Calculated properties

r²SCAN+rVV10 gives one Na atom on suspended single-layer 1T-PtSe2 with a closest-spaced pair of V_Se, one per face (remark: this method missed its lab check) a binding strength at the deepest site, measured from the isolated atom (positive if bound) of 2.78 eV, a saddle-point energy for permeation relative to the free atom of -1.07 eV, an adsorption energy at the most stable site relative to bulk Na, negative if more stable than the bulk of -1.65 eV, an energy at the through-sheet saddle point with respect to bulk sodium of 0.06 eV, a most favorable site energy, adatom on the perfect sheet as reference of -1.08 eV and a transition-state energy for passing through the sheet, relative to an adatom on the pristine sheet of 0.63 eV.
DFT-HSE06 gives B_{Mg}-V_{Mg} in magnesium oxide (minimum-energy configuration at every charge state) (remark: the supercell may bias an open shell's anisotropy; a charge isn't stable at this strain; not checked against measurements) an E_f(ε) − E_f(0) for charge state q = 0, biaxial strain ε = +2% in the (001) plane, most favorable orientation of -128 meV.
optB88-vdW//rev-vdW-DF2 gives CH3NHC adsorbed on the Co(0001) surface (remark: the same calculation in rev-vdW-DF2 missed its lab check) an energy of formation from CH4(g), NH3(g) and H2(g) of 1.71 eV.
a collision-limit estimate on ωB97M-V//PBE0-D3(BJ) predicts that the gas-phase reaction [Ga(NMe2)]2 → 2 Ga(NMe2) (remark: not checked against measurements) has an upper-bound log10 k(p→∞) at 200 °C, with k in s⁻¹ of 9.2, an upper-bound log10 k(p→∞) at 300 °C, with k in s⁻¹ of 10.8 and an upper-bound log10 k(p→∞) at 400 °C, with k in s⁻¹ of 11.9.